Calculated properties

luzonite Ga₀.₇₅Al₀.₂₅As, palladium-on-aluminum substitution (PdAl), atomically ordered alloy; r²SCAN; d_min(Pd–As), q = +2 2.44 Å; Pd dopant offset from the lattice site at q = +2 0.07 Å; d_min(Pd–As), q = -2 2.43 Å; Pd dopant offset from the lattice site at q = -2 0.01 Å